r2SCAN predicts that the recoil ejection of SiF from the surface of Si(110):H (1 H per top Si) after H → F exchange at 2.4 sites/nm² (SiF with 3 Si-Si bonds to the surface given a translational kick straight out along the normal, its Si starting 1.31 Å under the highest atom, in a 1.25 nm² cell at 0 K) (remark: on a coarse k-mesh that may miss the band edges) has a calculated pre-recoil slab bandgap of 2.08 eV.
r2SCAN predicts that the recoil ejection of Ga from the surface of clean In0.5Ga0.5As(110) (kick 50° from the outward normal at a random open azimuth to the Ga atom with 3 Ga-As bonds to the surface, 0.84 Å below the highest atom, 1.46 nm² cell at 0 K) (remark: on a coarse k-mesh that may miss the band edges) has a calculated pre-recoil slab bandgap of 1.65 eV.
r2SCAN predicts that the cubic gallium phosphide GaP(111) surface (F-43m) (slab model cut with steps, 18.9 Å thick, lateral cell dimensions 7.71 by 7.71 Å, included angle 60°) (remark: may depend on the slab's thickness; on a k-mesh that may miss the band edges) has a calculated electronic gap of the slab including its surface bands of 0.39 eV.